DFT results

compound; symmetry; case; method; remark; result
hydroxylated α-cristobalite SiO₂(101) (single silanols, 4.9 OH/nm²); -; "band of the Si-O stretch of OH bonded to Si (mixed with the motion of the slab's own bonds; bend of OH bonded to Si; 7 modes per cell) at the reacting site before the step Hf-O-H* + HfCl4 → Hf-O-HfCl3* + HCl (earlier: HfCl4 binds at O-H and loses Cl as HCl, then H2O replaces the grafted group's Cl with OH, releasing HCl (three times)), 1.6 nm² cell"; rev-vdW-DF2; such values missed their lab check in r2SCAN+rVV10; intensity-weighted ⟨ν̃_harm⟩ 914 1/cm
clean (111) surface of copper; -; intact adsorbed SiPh(OMe)3, coverage 0.67 per nm²; r2SCAN on r2SCAN+rVV10 geometries; -; work function with the adsorbate present 3.49 eV
aqueous-phase scission of the Si–Si bond in SiH₃-SiH₃ (a molecular model of silicon) by HF; -; 4 further explicit waters, etchant at 1 mol/L, associative path; ωB97M-V/C-PCM//B3LYP-D4; "this method missed its lab check; the change with temperature is unreliable; a structure keeps a stray imaginary mode"; log10 of the Eyring rate constant per bond (s⁻¹) at 80 °C and 1 M etchant -4.0
alpha-quartz GeO2; P3121; F on O's site next to F on O's site, in its lowest form at each charge; DD-r2SCAN; not checked against measurements; "lowest eigenvalue of the elastic dipole tensor in charge state 0 (positive for lattice expansion) -3.7 eV; median of the three elastic dipole tensor eigenvalues for the defect with charge 0 (positive when the crystal tends to expand) 3.2 eV; highest principal component of the elastic dipole tensor, P_max (charge state 0, positive for expansion of the host) 3.9 eV"
tetragonal BaTiO3; P4mm; Ir on Ti's site; DD-RSH-CAM; "the perfect host is probably unstable at 0 K; a further charge may be stable"; "q_max (stable charge states) 3 e; lower limit of the stable charge states -1 e"
tetragonal (P4mm) BaTiO₃(001) sandwiched between short-circuited Pt(001) electrodes; -; 17 cation planes thick, ending in TiO2, fcc Pt strained to fit the film, abrupt single-domain model, with Nb in place of all the outermost cations at its top interface, polarized toward the top interface, reached by spontaneous reversal from the opposite polarity, planes counted from the interface that the polarization points away from; r2SCAN+rVV10; not checked against measurements; "plane-resolved DOS at E = E_F in cation plane no. 13 0.00032 per eV per cation; plane-resolved DOS at E = E_F in cation plane no. 14 1.8e-05 per eV per cation; plane-resolved DOS at E = E_F in cation plane no. 15 0.0049 per eV per cation; plane-resolved DOS at E = E_F in cation plane no. 16 0.0010 per eV per cation; plane-resolved DOS at E = E_F in cation plane no. 17 0.090 per eV per cation"
near-interface V_Ga at Al₂O₃/In₀.₅Ga₀.₅As(110); -; 5.0 Å into the In0.5Ga0.5As from interface 1, the upper (110) face of In0.5Ga0.5As against Al2O3, at a site bonded to 4 As; r2SCAN meta-GGA; "one site in one model; a metastable level in HSE06; includes a wider rearrangement of the stack; not converged with the cell's size; the same calculation in HSE06 missed its lab check"; energy of the -2/-3 transition level relative to the valence-band edge of In₀.₅Ga₀.₅As 0.16 eV
tetragonal MoSi₂; I4/mmm; Ga diffusing by the vacancy mechanism, on Si's site, paired with a vacancy of Si; r2SCAN meta-GGA; -; "Bader charge of Ga in the lowest-energy configuration 0.18 e; magnetic moment of Ga in the lowest-energy state 0 Bohr magnetons; ground-state relaxation volume 0.2 Å3; minimum Ga-Si distance in the ground state 2.56 angstrom; minimum Ga-Mo distance in the ground state 2.60 angstrom"
P21/c ZrO₂ co-doped with 3.12% Y on the cation sublattice and 1.56% Cl on the anion sublattice; -; stress-free, one quasi-random Zr31YO63Cl cell; GGA-PBEsol; not checked against measurements; energy referenced to the polar Pca21 structure -54.6 meV per formula unit
N vacancy plus H close to the interface between SiO₂ and a polar face of GaN; -; 3.9 Å into the GaN from interface 1, the Ga face, (0001), of GaN against SiO2; HSE06 hybrid DFT; "one site in one model; the passivant doesn't stay bonded at the defect; this method missed its lab check"; energy of the +2/0 transition level relative to the valence-band edge of GaN 2.13 eV
transition state for conversion of WOCl₂I₂ and HI into WOClI₃ and HCl by homogeneous vapor-phase protonolysis; -; singlet path; ωB97X-D3(BJ); -; "d(W–Cl) of the breaking bond 2.55 angstrom; Mayer bond order (MBO) of the W–Cl bond being broken 0.68; d(H–I) of the breaking bond 1.71 angstrom; Mayer bond order (MBO) of the H–I bond being broken 0.72; d(W–I) of the forming bond 2.93 angstrom; Mayer bond order of the forming W-I bond 0.51"
4H-SiC; P6₃mc; Pd substituting for Si (Pd_Si), 4H polytype, charge -1, spin 3/2, on the hexagonal site of Si, about C3v symmetry, nucleus: Pd with 4 C at 2.08 to 2.09 Å, part of the defect and with the most spin; DD-PBE0 on HSE06 geometries; -; ∫(ρ↑ − ρ↓) dV over the atom's Voronoi cell 0.976 electrons
otherwise hydrogen-covered germanium (110) face; -; "band of the wag of H bonded to B and Ge (mixed with the rock of BH2 bonded to two Ge; twist of BH2 bonded to two Ge; one mode per cell) at the reacting site after the step B2H6(g) → BH3* + BH3(g) (at two bonded surface atoms (bare Ge and bare Ge)), 1.4 nm² cell"; r2SCAN+rVV10; the product may have lower forms; fraction of the band's vibrational character from the assigned motion 41 %
breaking of the Si-O bond in a cluster model of SiGe, SiH(GeH₃)₂-OH, on reaction with H₃PO₄ in the aqueous phase; -; 3 further explicit waters, etchant at 1 mol/L, direct path with no adduct; PBE0-D3(BJ)/SMD//B3LYP-D4; "this method missed its lab check; the change with temperature is unreliable"; "log10 of the Eyring rate constant per bond (s⁻¹) at 80 °C and 1 M etchant 2.9; log10 of the Eyring rate constant per bond (s⁻¹) at 160 °C and 1 M etchant 2.9"
cubic ordered Ga₀.₇₅Al₀.₂₅P; P4̄3m; Ta substituting for Al (Ta_Al), an ordered alloy; r2SCAN with HSE06 band edges; "spin-orbit coupling matters here, and is left out; less sure for a partly filled d or f shell; a charge may not be stable"; "acceptor ionization energy (0/-) 2.22 eV; (0/-) charge transition level below the CBM 0.07 eV"
carbon diffusion along the CSL heterointerface of Rh(111) and N-terminated TaN(0001) in the WC structure; -; matched at 16:13 surface cells, rotated by 13.9°, TaN strained by 1.5% and 1.5%; GGA-PBEsol; "the same calculation in r2SCAN missed its lab check; an idealized interface"; "activation energy for diffusion along [1̄01] (including any defect formation energy) 1.47 eV; activation energy for diffusion along [12̄1] (including any defect formation energy) 1.47 eV; minimum activation energy over directions, referenced to bulk diffusion -0.35 eV; Q_gb,min − Q_bulk + E_seg -0.53 eV"